Computed values

Task: estimate the r2SCAN molecular dynamics result for the recoil ejection of SiH from the surface of Si(110), with one H on each top Si atom (kick 25° from the outward normal at a random open azimuth to the group SiH as a whole, which has 3 Si-Si bonds to the surface and whose Si lies 1.22 Å below the highest atom, 1.25 nm² cell at 0 K, one trajectory after a recoil of 11.61 eV).
Answer: change in SiH height from 0 to 7.28 fs 0.57 Å, change in SiH height from 0 to 13.63 fs 1.02 Å, change in SiH height from 0 to 21.46 fs 1.52 Å, change in SiH height from 0 to 30.11 fs 2.00 Å, change in SiH height from 0 to 40.53 fs 2.50 Å and change in SiH height from 0 to 53.05 fs 3.03 Å

Task: estimate the r2SCAN molecular dynamics result for the recoil ejection of SiH from the surface of α-cristobalite SiO2(101) with 4.9 Si-H per nm² (one run with SiH recoiling as a unit at an initial 23.13 eV along the outward normal, bound to the surface by 3 Si–O bonds, its Si starting 1.35 Å below the uppermost atom, 1.63 nm² supercell at 0 K).
Answer: change in SiH height from 0 to 4.42 fs 0.53 Å, change in SiH height from 0 to 9.01 fs 1.02 Å, change in SiH height from 0 to 14.61 fs 1.51 Å, change in SiH height from 0 to 21.82 fs 2.01 Å, change in SiH height from 0 to 30.76 fs 2.51 Å and change in SiH height from 0 to 42.21 fs 3.03 Å

Task: estimate the r2SCAN molecular dynamics result for the recoil ejection of SiH from the surface of dimerized Si0.5Ge0.5(100) (2×1) with one H adsorbed on every dimer atom (kick 25° from the outward normal at a random open azimuth to the group SiH as a whole, which has 3 Si-Ge bonds to the surface and whose Si lies 1.47 Å below the highest atom, 1.22 nm² cell at 0 K, one trajectory after a recoil of 8.095 eV).
Answer: change in SiH height from 0 to 138.88 fs 3.51 Å and change in SiH height from 0 to 178.57 fs 4.00 Å